Calculated properties

With r²SCAN on HSE06 geometries, we obtain for a gallium vacancy defect in zinc-blende gallium(III) arsenide in F-43m (defect charge -1, total spin 1, approximate point group C3v) (remark: probably depends on the cell's size) a total spin population on the As atoms of 1.73 electrons and a total spin population on the Ga atoms of 0.27 electrons.
With PBEsol on HSE06 geometries, we obtain for As on Si's site next to Ge on Si's site in α-quartz SiO2 in P3221 (charge 0, spin 1/2, about C1 symmetry) (remark: this charge is never the stable one) a total spin population on the As atoms of 0.34 electrons, a total spin population on the Ge atoms of 0.00 electrons, a total spin population on the O atoms of 0.64 electrons and a total spin population on the Si atoms of 0.01 electrons.